CdHg₂STe₂ [Imm2], (100) surface, film 4.5 angstroms in thickness / r2SCAN meta-GGA / average distance from each atom to its closest neighbor 2.622 Å / slab thickness d between the centres of the outermost atoms 3.894 Å / minimum interatomic distance 2.454 Å
titanium molybdenum ruthenium nitride (TiMo₂RuN₄) [P-3m1], (11-20) surface, film 5.7 angstroms in thickness / HSE06 hybrid DFT (remark: doubtful: it includes the strain energy of another functional's geometry) / E_surf 2.26 J m⁻²
titanium silicide (Ti₅Si) [Cmmm], (100) surface, film 7.8 angstroms in thickness / r2SCAN+rVV10 / workfunction 3.97 eV
Ca3LaZn8 [P3], neutral Zn vacancy (site 1 of 4), 36-atom cell / HSE06 hybrid DFT / electronic density of states near the Fermi level (within about 0.4 eV) 0.419 states/eV per atom